{"formula": "Ta2VC2Si", "sg": "I4mm", "xc": "MACE-MPA-0 (machine-learned potential)", "lowest optical phonon at the zone centre (negative if imaginary) [cm⁻¹]": 81.41}
{"formula": "ZnGaAg2Sr", "sg": "Imm2, no. 44", "xc": "PET-OMAD-S (machine-learned potential)", "remark": "doubtful: it relaxed to a cell whose proportions differ from the given one's by over 8%", "lowest optical phonon at the zone centre (negative if imaginary) [cm⁻¹]": 51.38}
{"formula": "CeAg2Cd", "sg": "Fm-3m", "case": "on the lattice of CeAg2In", "xc": "r²SCAN", "remark": "doubtful", "lowest optical phonon at the zone centre (negative if imaginary) [cm⁻¹]": 63.38}
{"formula": "LaNiO2", "sg": "P4/mmm", "xc": "SevenNet-0 (machine-learned potential)", "lowest optical phonon at the zone centre (negative if imaginary) [cm⁻¹]": -136.0}
{"formula": "NaBO2", "sg": "Cc, no. 9", "xc": "MACE-MPA-0 (machine-learned potential)", "lowest optical phonon at the zone centre (negative if imaginary) [cm⁻¹]": 61.86}
{"formula": "Ga2B2P3Sb", "sg": "R3m, no. 160", "case": "lattice fixed to that of Al2B2P3Sb", "xc": "r²SCAN", "lowest optical phonon at the zone centre (negative if imaginary) [cm⁻¹]": 73.25}
{"formula": "W2Nb3C5", "sg": "P-6m2", "xc": "MACE-MPA-0 (machine-learned potential)", "lowest optical phonon at the zone centre (negative if imaginary) [cm⁻¹]": 63.53}
{"formula": "Sn3Ge5", "sg": "R3m", "xc": "GGA-PBEsol", "remark": "metallic, and in good metals electrons carry most of the heat; the lattice part leaves out scattering by electrons, so may be too high", "lowest optical phonon at the zone centre (negative if imaginary) [cm⁻¹]": 30.68, "mean lattice thermal conductivity at 300 K [W/(m K)]": 5.820, "lattice thermal conductivity across the c axis at 300 K [W/(m K)]": 7.011, "lattice thermal conductivity along the c axis at 300 K [W/(m K)]": 3.437, "mean lattice thermal conductivity at 300 K with a single isotope of each element [W/(m K)]": 6.115}
{"formula": "ZrCuSiAs-type LaZnAsO", "sg": "P4/nmm", "xc": "r²SCAN", "lowest optical phonon at the zone centre (negative if imaginary) [cm⁻¹]": 59.85}
{"formula": "TiNb5", "sg": "C2/m, no. 12", "xc": "PET-OMAD-S (machine-learned potential)", "lowest optical phonon at the zone centre (negative if imaginary) [cm⁻¹]": 99.59}
{"formula": "VTlCs2Se4", "sg": "I-42m, no. 121", "xc": "HSE", "lowest optical phonon at the zone centre (negative if imaginary) [cm⁻¹]": 28.52}
{"formula": "NbTi3C2N2", "sg": "Pmm2, no. 25", "xc": "GGA-PBEsol", "lowest optical phonon at the zone centre (negative if imaginary) [cm⁻¹]": -52.24}
{"formula": "MnBaCs2Br6", "sg": "P-3m1, no. 164", "case": "lattice fixed to that of Cs2SrMnBr6", "xc": "PET-OMat-S (machine-learned potential)", "lowest optical phonon at the zone centre (negative if imaginary) [cm⁻¹]": -39.17}
{"formula": "InGaBAlP4", "sg": "Pm", "case": "-2.4% uniaxial strain along [001]", "xc": "MACE-MPA-0 (machine-learned potential)", "lowest optical phonon at the zone centre (negative if imaginary) [cm⁻¹]": 68.15}
{"formula": "H4NF-III", "case": "+3% [110]/[001] shear strain", "xc": "SevenNet-0 (machine-learned potential)", "lowest optical phonon at the zone centre (negative if imaginary) [cm⁻¹]": 186.4}
{"formula": "Ge6SiC", "sg": "R3m, no. 160", "xc": "MACE-MPA-0 (machine-learned potential)", "lowest optical phonon at the zone centre (negative if imaginary) [cm⁻¹]": 48.45}